Computed values

crystal  space group  theory  Fermi speed [10⁵ m/s]
Pa3 Pd1 Sn3 Tc2  P$\bar{6}$2m  r²SCAN  1.84
Ru3 Si2 Th1  P6$_{3}$/mcm  r²SCAN  4.47
Os1 Pr5 Tl2  Pbam  r²SCAN  2.83
Co1 Sn2 Zr6  P$\bar{6}$2m  r²SCAN  3.58